Calculations on a shorted capacitor of polar (Pca21) HfO2 (001) between C-ended TaC(111) electrodes (8 cation planes thick, rock-salt TaC strained to fit the film, single domain, polarization counted from cubic fluorite) with r²SCAN+rVV10 (remark: the same calculation in HSE06 missed its lab check; an electrode reconstructed; an interface reacted) yield an electron barrier (interface that the polarization points away from) of 2.72 eV, an electron barrier (interface that the polarization points toward) of 3.17 eV, a hole barrier (interface that the polarization points away from) of 2.37 eV and a hole barrier (interface that the polarization points toward) of 1.93 eV.
Calculations on a (001)-oriented SrRuO$_3$/P4mm-PbTiO$_3$/SrRuO$_3$ heterostructure with SrO-terminated electrodes under short-circuit boundary conditions (17 cation layers, TiO$_2$-terminated, -3% biaxial strain, cubic perovskite SrRuO$_3$ strained to match the film, abrupt interfaces, single domain) with PBEsol with a finer k-mesh on r²SCAN+rVV10 geometries (remark: the same calculation in HSE06 missed its lab check; sensitive to spin; carriers spilled into the film in r2SCAN+rVV10, so barriers and fields reflect a pinned band edge, not the interface) yield an electron barrier (interface that the polarization points away from) of 1.76 eV, an electron barrier (interface that the polarization points toward) of -0.49 eV, a hole barrier (interface that the polarization points away from) of -0.09 eV and a hole barrier (interface that the polarization points toward) of 2.16 eV.
With spin-polarized r²SCAN+rVV10 on geometries relaxed without spin, we obtain for tetragonal (P4mm) PbZr$_{0.5}$Ti$_{0.5}$O$_3$(001) sandwiched between short-circuited Pt(001) electrodes (17 cation planes thick, ending in (Zr,Ti)O2, ordered alloy, fcc Pt strained to fit the film, abrupt single-domain model) (remark: the same calculation in HSE06 missed its lab check) an electron barrier (interface that the polarization points away from) of 1.48 eV, an electron barrier (interface that the polarization points toward) of 1.06 eV, a hole barrier (interface that the polarization points away from) of 1.33 eV and a hole barrier (interface that the polarization points toward) of 1.74 eV.
With r²SCAN+rVV10, we obtain for a Pca2_1 Hf$_{0.5}$Zr$_{0.5}$O$_2$(001) ferroelectric capacitor with CoAl(110) top and bottom electrodes in short circuit (film thickness 8 cation planes, chemically ordered alloy, CsCl-structured CoAl strained in-plane to match the film, atomically sharp interfaces, single-domain state, P measured from cubic fluorite) (remark: the same calculation in HSE06 missed its lab check; the electrode is strained by up to 6.9%; sensitive to spin) an electron barrier (interface that the polarization points away from) of 1.39 eV, an electron barrier (interface that the polarization points toward) of 2.23 eV, a hole barrier (interface that the polarization points away from) of 3.25 eV and a hole barrier (interface that the polarization points toward) of 2.40 eV.
With PBEsol with a finer k-mesh on r²SCAN+rVV10 geometries, we obtain for a shorted ferroelectric capacitor with P4mm BaTiO$_3$(001) meeting the terminal Ru plane of RuAl(001) at both interfaces (16 cation planes thick, ending in TiO2 below and BaO above, CsCl-type RuAl strained to fit the film, abrupt single-domain model, polarized toward the top interface) (remark: the same calculation in HSE06 missed its lab check; the electrode is strained by up to 5.9%; carriers spilled into the film in r2SCAN+rVV10, so barriers and fields reflect a pinned band edge, not the interface) an electron barrier (interface that the polarization points away from) of 0.42 eV, an electron barrier (interface that the polarization points toward) of -0.09 eV, a hole barrier (interface that the polarization points away from) of 1.38 eV and a hole barrier (interface that the polarization points toward) of 1.90 eV.
With LDA on r²SCAN+rVV10 geometries, we obtain for the CoSi$_2$/Al$_{0.67}$Sc$_{0.33}$N/CoSi$_2$ stack in short circuit ((0001)-oriented wurtzite film, Si-terminated (111) electrodes) (8 cation planes thick, ordered alloy with zigzag chains of the rarer cation, fluorite-type CoSi2 strained to fit the film, abrupt single-domain model) (remark: the same calculation in HSE06 missed its lab check; an electrode reconstructed) an electron barrier (interface that the polarization points away from) of 0.69 eV, an electron barrier (interface that the polarization points toward) of 0.80 eV, a hole barrier (interface that the polarization points away from) of 2.10 eV and a hole barrier (interface that the polarization points toward) of 1.99 eV.
With RPBE on r²SCAN+rVV10 geometries, we obtain for a polar o-phase (Pca21) Hf$_{0.5}$Zr$_{0.5}$O$_2$ (111) layer between two grounded Mo (111) contacts (thickness 6 cation planes, chemically ordered alloy, bcc-Mo strained in plane to the ferroelectric, atomically sharp interfaces, monodomain, polarization with respect to the cubic fluorite phase) (remark: the same calculation in HSE06 missed its lab check; the electrode is strained by up to 7.2%) an electron barrier (interface that the polarization points away from) of 0.79 eV, an electron barrier (interface that the polarization points toward) of 1.05 eV, a hole barrier (interface that the polarization points away from) of 3.37 eV and a hole barrier (interface that the polarization points toward) of 3.10 eV.
Calculations on a wurtzite-phase Al$_{0.67}$Sc$_{0.33}$N(0001) layer between two platinum (111) contacts held at the same potential (12 cation layers thick, ordered alloy with minority cations in zigzag chains, fcc Pt strained to match the film, abrupt interfaces, single domain) with LDA on r²SCAN+rVV10 geometries (remark: the same calculation in HSE06 missed its lab check) yield an electron barrier (interface that the polarization points away from) of 1.51 eV, an electron barrier (interface that the polarization points toward) of 1.80 eV, a hole barrier (interface that the polarization points away from) of 1.28 eV and a hole barrier (interface that the polarization points toward) of 0.99 eV.